DFT results

A Cd_Zn center (11-fold site) in orthorhombic Ir₂AuZn₄ intermetallic in Cmmm, orthorhombic (site fraction 1/16) was studied in vdW-DF-C09 (remark: doubtful: it includes the strain energy of another functional's geometry), where its energy of substitution equals 0.6 eV.
Within r2SCAN, a F_N center (site 2 of 2) in trigonal Zr₈Al₄CN₃ in P3̄m1, trigonal (site fraction 1/9) is found to have an energy of substitution of 1.0 eV.
Within r2SCAN, Fe substituting for Ni (site 3 of 3) in Ca2IrNi4Sb3 in C222 (1 in 12) is found to have an energy of substitution of 0.3 eV.
Ca substituting for Y (site 1 of 3) in Y3Sc2InN6 in C2 (1 in 9) was studied in HSE06 (remark: doubtful: it includes the strain energy of another functional's geometry), where its energy of substitution equals 3.5 eV.
Within MS-PBEl, a W_In center (site 1 of 2) in indium antimonide-IV in Cmcm, orthorhombic (site fraction 1/12) (remark: doubtful: it includes the strain energy of another functional's geometry) is found to have an energy of substitution of 2.3 eV.
A Cl_S center (site 1 of 2) in monoclinic Zn₄S₂SeTe in Pm, monoclinic ((001) biaxial strain ε = -2.4% (a {10-10} plane of the underlying hexagonal structure), substituted fraction 1/8) was studied in HSE06 (remark: doubtful: it includes the strain energy of another functional's geometry), where its energy of substitution equals 1.7 eV.
Within SevenNet-0 (machine-learned potential), a Sb_Ge center (6-fold site) in tetragonal europium cobalt germanide EuCoGe₃ in I4mm, tetragonal (site fraction 1/15) is found to have an energy of substitution of 0.2 eV.
Within PBEsol, a Ge_Cu center (site 2 of 2) in orthorhombic barium copper oxide BaCu₃O₄ in Cmmm, orthorhombic (site fraction 1/12) (remark: doubtful) is found to have an energy of substitution of -1.1 eV.
Within r2SCAN, an Ag_Au center in tetragonal Mg₂AuSn intermetallic in P4/mmm, tetragonal (site fraction 1/8) is found to have an energy of substitution of 0.8 eV.
Within PBEsol, a C_N center in c-boron nitride (site fraction 1/27) is found to have an energy of substitution of 4.7 eV.
Within r²SCAN+D3(BJ), a Sb_Te center (site 2 of 2) in hexagonal zirconium ditelluride (ZrTe₂) in P6₃mc, hexagonal (site fraction 1/16) is found to have an energy of substitution of 1.5 eV.
Within PET-MAD-S 1.6 (machine-learned potential), a Cd_Zn center in orthorhombic ordered Mg₀.₇₅Zn₀.₂₅O in Imm2, orthorhombic (site fraction 1/4) is found to have an energy of substitution of 1.3 eV.
Within r2SCAN, a Se_S center in tetragonal ordered HgS₀.₅Te₀.₅ in I4̄2d, tetragonal (site fraction 1/8) is found to have an energy of substitution of -0.1 eV.
Within PET-OMat-S (machine-learned potential), a Pb_Bi center (site 1 of 2) in rhombohedral barium bismuthate (site fraction 1/6) is found to have an energy of substitution of 0.7 eV.
A Ge_Zn center in kesterite CZTS (site fraction 1/4) was studied in HSE06, where its energy of substitution equals 2.6 eV.
A Hf_V center in monoclinic nickel vanadium selenide NiV₂Se₆ in C2/m, monoclinic (site fraction 1/6) was studied in rVV10, where its energy of substitution equals -1.2 eV.